DFT results

DD-PBE0 on HSE06 geometries predicts that Mn_Ga-B_Ga in gallium nitride (charge +1, spin 3/2, about C1 symmetry, nucleus: Ga with 4 N at 1.93 to 2.01 Å, 3.17 Å from the atom with the most spin) (remark: the isotropic part lacks core polarization) has a gallium-69 contact hyperfine constant of 19.1 MHz and a ⁶⁹Ga anisotropic hyperfine parameter b (A∥ = a + 2b) of 1.17 MHz.